First-principles data

clean platinum (111) surface, ordered monolayer of the phosphonic acid C10H6F17O3P (R-PO(OH)2 → RPO3* + H2, R = 1H,1H,2H,2H-perfluorodecyl), 2.5 molecules per nm², 1 per cell
functional: rev-vdW-DF2
remark: this kind of calculation missed its lab check; such tilts were far too large
tilt of the tails from the surface normal: 50 degrees

clean nickel (111) surface, ordered monolayer of the carboxylic acid C13H26O2 (R-COOH → RCOO* + ½ H2, R = dodecyl), 3.85 molecules per nm², 1 per cell
functional: rev-vdW-DF2
remark: this kind of calculation missed its lab check; such tilts were far too large
tilt of the tails from the surface normal: 48 degrees